DFT results

the reaction Ru(tmm)(CO)3* → Ru(CO)3* + tmm* on Ru(10-15) precovered with 8.9 CO per nm² (1.69 nm² cell, tmm: trimethylenemethane) was studied in rev-vdW-DF2 (remark: the saddle has no imaginary mode on a rigid slab), where its Ru–C distance in the transition state, breaking bond equals 3.40 angstrom, its transition-state net Bader charge of the adsorbate equals -0.57 e and its ZPE difference between transition state and initial state equals -0.04 eV.
Within rev-vdW-DF2, the reaction RuCl2(CO)3* → RuCl2(CO)2* + CO* on Ru/Si-terminated CsCl-type RuSi(110) precovered with 4.1 I per nm² (0.97 nm² cell) is found to have a Ru–C distance in the transition state, breaking bond of 2.70 angstrom, an absolute value of the transition-state imaginary frequency, frozen slab of 49 1/cm, a transition-state net Bader charge of the adsorbate of -1.29 e and a ZPE difference between transition state and initial state of -0.03 eV.